Computed values

PBEsol run on alpha-cristobalite SiO2 (101) surface carrying 4.9 × 10¹⁴ single silanols/cm², band of the antisymmetric Hf-Cl stretch of Cl bonded to Hf (one mode per cell) at the reacting site before the step O-HfCl3* + NH3 → O-HfCl2(NH2)* + HCl (earlier: HfCl4 binds at O-H and loses Cl as HCl), 1.6 nm² cell (remark: not checked against measurements; less sure, as it couples to atoms that were held) finished: IR intensity per cell with the field normal to the surface = 5.1 km/mol
PBEsol run on chlorine-terminated Si(001) 2×1 surface, band of the Si-Cl stretch of Cl bonded to Si (one mode per cell) at the reacting site before the step H(g) + Cl* → HCl(g) (at a surface Si atom), 2.4 nm² cell (remark: not checked against measurements; rough, from few k-points) finished: IR intensity per cell summed over both in-plane directions = 16 km/mol